We ran ωB97X-D3(BJ) on the association complex formed by Ga(CH₃)₃ and Zn(C₂H₅)₂ in the gas phase before they exchange ligands to yield Ga(C₂H₅)(CH₃)₂ and Zn(C₂H₅)(CH₃) (singlet) and found that its entropy at 298 K and 1 bar relative to the separated reactants is -177.3 J/(mol K) and its total Hirshfeld charge on the first reactant's atoms is -0.10 e.
We ran rev-vdW-DF2 on atomic H adsorbed on Ir(111) precovered with 15.5 Zn per nm² (1.03 nm² cell) and found that its shortest bond from adsorbate H to surface Zn is 1.89 Å.
We ran PBEsol with a finer k-mesh on r2SCAN+rVV10 geometries on a T-phase (P4mm) KNbO₃ (001) layer between two grounded Al (001) contacts (17 cation planes thick, ending in KO, fcc Al strained to fit the film, abrupt single-domain model) (remark: the same calculation in r2SCAN+rVV10 missed its lab check; an electrode reconstructed; sensitive to the k-mesh; carriers spilled into the film in r2SCAN+rVV10, so barriers and fields reflect a pinned band edge, not the interface; includes any change in the interface's bonding) and found that its change in the electron barrier on polarization switching (pointing away from the electrode minus toward it) is 0.32 eV.
We ran r2SCAN meta-GGA on hydrogen in an interstitial position next to hydrogen in an interstitial position (Hᵢ–Hᵢ) in monoclinic ordered Hf₀.₅Zr₀.₅O₂ (Pc) (polar orthorhombic phase, Hf and Zr in alternate (001) planes, charge 0, C1 symmetry, local vibrational mode: the 3rd highest of 4, mainly a rattling of the whole H2 molecule) and found that its share of the mode's kinetic energy (on one of the defect's two H) is 0.84 and its share of the mode's kinetic energy (on the other of the defect's two H) is 0.10.
We ran CCSD(T)//ωB97X-D3(BJ) on gaseous B(NH2)2 (name: diamidoboron) (remark: not checked against measurements) and found that its vertical ionization energy is 7.80 eV, its adiabatic ionization energy is 5.83 eV, its adiabatic electron affinity is 0.16 eV and its anion vertical detachment energy is 0.33 eV.
We ran r2SCAN meta-GGA on scandium on the zinc site (Sc_{Zn}) in rhombohedral indium gallium zinc oxide (R3m) (ordered model, charge +1) and found that its displacement of Sc from the lattice site is 0.07 Å.
When wz-AlN:In,La with 4.17% In and 4.17% La as percentages of all cation sites (stress-free, one quasi-random Al44In2La2N48 cell) is calculated with HSE06 hybrid DFT, the longitudinal sound speed along c at open circuit is 10.03 km/s.
We ran r2SCAN on HSE06 geometries on a missing boron atom (v_{B}) in zinc blende boron nitride (charge -2, spin 1/2, about C3v symmetry, nucleus: B with 4 N at 1.47 to 1.60 Å, 3.06 Å from the atom with the most spin, mean of 6 alike) (remark: in a test radical the isotropic part was over 25% off the all-electron value) and found that its isotropic ¹¹B hyperfine coupling a is -2.82 MHz and its axial ¹¹B hyperfine coupling b (A∥ = a + 2b) is 0.65 MHz.
When H2 adsorbed on a full inhibitor layer of chlorotrimethylsilane (bound by SiMe3Cl → SiC3H9* + Cl*; 2.0 per nm²) on clean molybdenum (110) surface (1.54 nm² cell, gas at 10 Pa) is calculated with transition-state theory on r2SCAN+rVV10 (remark: this method missed its lab check on layers' densities and losses), the log10 of the equilibrium fractional coverage by the intact molecule, ignoring reactions (250 °C) is -8.0.
We ran TASK on a Ga vacancy near the interface of Al2O3 on GaN(0001) (0.8 Å into the GaN from interface 1, the Ga face, (0001), of GaN against Al2O3, at a site bonded to 3 N + 1 O) (remark: one site in one model; the defect moves or rebonds away from this site; includes a wider rearrangement of the stack; not converged with the cell's size; the same calculation in HSE06 missed its lab check) and found that its effective correlation energy U (charge +3) is 1.54 eV and its effective correlation energy U (charge +2) is 0.25 eV.
When an O vacancy in amorphous In-Zn oxide (In:Zn = 5:1) (174-atom sample no. 4) is calculated with HSE06 hybrid DFT (remark: a learned potential made the glass; not checked against measurements; the RPA puts such levels lower in energy), the transition level below conduction band (+2/0, between each charge's most stable site) is -0.60 eV.
We ran r2SCAN-D4//ωB97X-D3(BJ) on the dissociation of gaseous SiF₃(OSiH₃) into SiF₃ and SiH₃O (remark: not checked against measurements) and found that its bond dissociation energy at 0 K is 5.86 eV.
When gaseous WOCl2 is calculated with PBE0-D3(BJ)//ωB97X-D3(BJ) (remark: the singlet is spin-contaminated, so the true gap may be twice this; strong spin-orbit coupling is left out), the energy of the singlet relative to the triplet is 16.4 kJ/mol.
When Hf₀.₅Zr₀.₅O₂ (polar orthorhombic Pca2₁) doped with Al on 6.25% of the cation sublattice and charge-balanced by vacancies on 1.56% of O sites ((111) film at 0% biaxial strain, one quasi-random Hf15Zr15Al2O63 cell, uniform polarization reversal through the tetragonal structure) is calculated with r2SCAN meta-GGA (remark: not checked against measurements; the tetragonal structure is distorted), the switching barrier is 47.0 meV per formula unit, the energy of the reversed state relative to the start, with the dopants left in place is 35.3 meV per formula unit and the spontaneous polarization (half the charge switched along c) is 40.3 μC/cm².
When (001)-oriented polar orthorhombic HfO₂ (space group Pca2_1) between short-circuited molybdenum-terminated MoN(0001) electrodes (8 cation planes thick, NiAs-type MoN strained to fit the film, abrupt single-domain model, polarization counted from cubic fluorite) is calculated with r2SCAN+rVV10 (remark: not checked against measurements; the electrode is strained by up to 5.7%), the out-of-plane polarization in the film's middle as a share of the bulk's is 108 %.
We ran r2SCAN on HSE06 geometries on Ti on Zr's site in monoclinic ZrO2 (P21/c) (charge +1, spin 1/2, about C1 symmetry, nucleus: O with 3 Zr at 2.03 to 2.21 Å, 2.78 Å from the atom with the most spin) (remark: a lower, rearranged state exists; in a test radical the isotropic part was over 25% off the all-electron value) and found that its isotropic ¹⁷O hyperfine coupling a is -8.97 MHz and its axial ¹⁷O hyperfine coupling b (A∥ = a + 2b) is -8.38 MHz.
We ran r2SCAN+rVV10 on non-polar orthorhombic (Pbcn) HfO2 with Al on 3.12% of the cation sites and Nb on 3.12% of the cation sites (stress-free, one quasi-random Hf30AlNbO64 cell) (remark: not checked against measurements) and found that its energy relative to the polar Pca21 phase is 41.9 meV per formula unit.
When the gas-phase dissociative electron attachment e⁻ + GaMe(hfac) → Ga(hfac)⁻ + CH3 (hfac: hexafluoroacetylacetonato) is calculated with r2SCAN-D4//ωB97X-D3(BJ) (remark: not checked against measurements), the thermochemical threshold energy at 0 K is -0.56 eV.
When CH₃N(CH)CH₃ on δ-Ni₂Si(100), Ni-terminated, in the b < a < c axis setting is calculated with rev-vdW-DF2, the net Bader charge on the adsorbate is 0.11 e, the work function change on adsorption (one adsorbate per 1.05 nm²) is -1.41 eV and the highest harmonic wavenumber of the adsorbate is 3059 cm-1.
When gaseous OsH3 (name: osmium trihydride) is calculated with r2SCAN-D4//ωB97X-D3(BJ) (remark: not checked against measurements; a ground state's spin is unsure), the adiabatic electron affinity is 1.05 eV and the anion vertical detachment energy is 1.86 eV.
When gas-phase HCl activation by Co(CO)₃ through oxidative addition to yield CoHCl(CO)₃ is calculated with CCSD(T)//ωB97X-D3(BJ) (remark: the same calculation in ωB97M-V missed its lab check on activation energies; its basis overbinds saddles with such heavy atoms, so the barrier is probably too low), the activation enthalpy at 298 K (from separated reactants, doublet path) is -25.4 kJ/mol.
We ran PBE0-D3(BJ) on gaseous WO(OH)4 and found that its dipole moment is 3.40 D, its HOMO energy is -9.10 eV, its theoretical HOMO-LUMO gap is 6.43 eV, its zero-point energy is 152.4 kJ/mol, its standard entropy at 298 K is 386 J/(mol K) and its harmonic wavenumber of the strongest infrared band is 660 cm-1.
When chlorine transfer from adsorbed TaCl₂ to the N-terminated ε-TaN(10-11) surface to form adsorbed TaCl is calculated with r2SCAN+rVV10//rev-vdW-DF2 (remark: the same calculation in rev-vdW-DF2 missed its lab check), the activation barrier from the adsorbed reactant is 0.19 eV.
We ran ωB97M-V/SMD//B3LYP-D4 on the process Si(OH)₃(OCH₃) + HF → CH₃OH + SiF(OH)₃ in the aqueous phase (undissociated molecules at 1 mol/L in pure water, no explicit solvent) (remark: checked against only a few measurements; the continuum hydrates HF too weakly) and found that its Gibbs energy of reaction at 25 °C is -43.4 kJ/mol and its electronic energy of reaction is -38.7 kJ/mol.
We ran a mean-field microkinetic model on optB88-vdW//rev-vdW-DF2 (worse than guessing on published processes) on Ru-on-Ru(0001) thermal ALD with Ru(C5H4Et)2, O₂ and H₂ dosed in that order (doses: 10 Pa for 2 s then 100 Pa for 10 s then 100 Pa for 10 s, with 5 s purges) (remark: this model missed its lab check; the model has no sink for the precursor's carbon, so any that stays limits growth; no sign that the precursor is stable) and found that its highest temperature of the ALD window (scanned from 50 to 400 °C) is 400 °C.
When an O atom (bonded to C, and to Si of the surface) of intact adsorbed Mo(CO)6 on adsorbate-free (111) surface of CoSi₂ with Si/Co/Si as its top three atomic layers (coverage 0.91 per nm²) is calculated with RPBE ΔSCF on r2SCAN+rVV10 geometries (remark: its lab check passed, but had no case like this; at best metastable, as a reacted form is lower), the core-level O 1s binding energy (from the Fermi level, calibrated to one measured line) is 531.97 eV.
We ran transition-state theory on r2SCAN+rVV10 on the reaction P=O + H2O → P(OH)-OH of one molecule with one P=O bond in BPSG (Si₂₈B₆P₄O₇₅ model, Si:B:P = 14:3:2) (at one 1.45 Å bond picked as typical, with the attacked P bonded to O at 1.45, O at 1.57, O at 1.57 and O at 1.58 Å, and the double bond's O to P at 1.45 Å, the 2nd of 2 such) (remark: not checked against measurements; the glass is a bond-switching model; no tunnelling or back reaction) and found that its log10 of the prefactor in s⁻¹ (including the zero-point term, 900 °C) is 12.3.
When copper on the indium site (Cu_{In}) in cubic ordered In₀.₇₅Al₀.₂₅As (P-43m) (an ordered alloy) is calculated with r2SCAN+rVV10 with HSE06 band edges (remark: this method missed its lab check), the highest stable charge is 0.00 e and the lowest stable charge is -2 e.
When PdSi (Pnma) (0.2 at.% excess Si) is calculated with PBEsol + transition-state theory with r2SCAN vibrations (remark: the same calculation in r2SCAN missed its lab check on diffusion in compounds; a lower path may exist), the Arrhenius activation energy at 300 °C of the net-transport (not tracer) diffusivity of Si (along a) is 2.55 eV, the log10 of the net-transport (not tracer) diffusivity of Si in cm²/s at 100 °C (along a) is -34.5, the log10 of the net-transport (not tracer) diffusivity of Si in cm²/s at 300 °C (along a) is -23.8 and the log10 of the net-transport (not tracer) diffusivity of Si in cm²/s at 400 °C (along a) is -20.4.
When the gas-phase reaction [AlCl2(OtBu)]2 → 2 AlCl2(OtBu) is calculated with a collision-limit estimate on ωB97M(2)//PBE0-D3(BJ) (remark: not checked against measurements), the log10 of an upper bound on the high-pressure rate constant in s⁻¹ (200 °C) is -12.7, the log10 of an upper bound on the high-pressure rate constant in s⁻¹ (300 °C) is -6.8 and the log10 of an upper bound on the high-pressure rate constant in s⁻¹ (400 °C) is -2.6.
We ran ωB97M-V//ωB97X-D3(BJ) on the gas-phase fragmentation of AsO₂Cl⁺ to O⁺ and neutral AsOCl (remark: not checked against measurements) and found that its dissociation energy at 0 K is 4.92 eV.
When layer of O adatoms on the (110) surface of RhAl with mixed Al-Rh termination (1.01 nm² cell) is calculated with rev-vdW-DF2 (remark: the surface itself rearranges; at best metastable in rev-vdW-DF2; may be far too high, as forms that rebuild the surface were set aside), the work function (15.8 per nm²) is 5.63 eV and the mean Bader charge per adsorbate (15.8 per nm²) is -1.43 e.